DFT results

Calculations on the reaction O-H* + SiMe3(OMe) + NH3 → O-SiMe3* + MeOH + NH3 (first ligand exchange) on silanol-terminated SiO2(101) in the α-cristobalite structure, αOH = 4.9 OH/nm² (single silanols only) (1.63 nm² surface cell) with rev-vdW-DF2//r2SCAN+rVV10 (remark: r2SCAN+rVV10 missed its lab check on barriers; a higher saddle may lie on the way; a lower path may exist; the saddle covers only a later part of the step) yield an activation barrier from the adsorbed state of 1.33 eV, a ΔE‡ measured from the infinitely separated reactants of -0.13 eV and an Ea,rev (from adsorbed products) of 1.17 eV. With RPBE//r2SCAN+rVV10, we obtain for the reaction SiCl2(g) + H* → SiHCl2* (insertion in a surface bond) at a surface Si atom that is rebonded to a step on H-covered Si(001)-2×1 with rebonded SB steps (4.73 nm² cell) (remark: not checked against measurements) an activation barrier from the adsorbed state of 0.34 eV, a ΔE‡ measured from the infinitely separated reactants of 0.54 eV, a reverse activation energy of 1.74 eV and an effective energy barrier (largest climb from any state to any later state on the path) of 0.54 eV.